* LaYMo2O8 (I-4m2): r2SCAN+rVV10 V/N 15.1 Å³ per atom
* Mn4Co8SnPb3 (Pm-3m): r2SCAN+rVV10 V/N 13.6 Å³ per atom